Formula; System; Functional; Remark; Zn 2p3/2 XPS shift due to final-state effects, measured from the substrate's own peak [eV]
ZnO(0001) (wurtzite, hydroxylated, 5.6 bridging OH/nm²); "surface Zn atom (bonded to 5 O; 1.0 Å below the adsorbate-free surface's top heavy atom; one of 2 alike) beside the adsorbed product of the step OH* + aniline → NHPh* + H2O, coverage 0.92 per nm²"; r2SCAN ΔSCF on r2SCAN+rVV10 geometries; "the slab has an unscreened polarization field; the product may have lower forms"; 0.53